DFT results

Compound; System; Functional; Energy relative to the unstrained cell [meV/atom]; Mean in-plane stress, positive in tension [GPa]
δ′-NTi2; ε_biax = +2.25% in the (110) plane, all other strains zero; PET-OMAD-S (machine-learned potential); 14.30; 7.879